First-principles data

Y3Lu5O12 (I212121) by r2SCAN -> rms displacement along one axis at 298 K (Lu) 0.060 Å, rms displacement along one axis at 298 K (Y) 0.064 Å, rms displacement along one axis at 298 K (O) 0.073 Å
Ir3Si (I4/mcm) by r2SCAN -> rms displacement along one axis at 298 K (Ir) 0.055 Å, rms displacement along one axis at 298 K (Si) 0.076 Å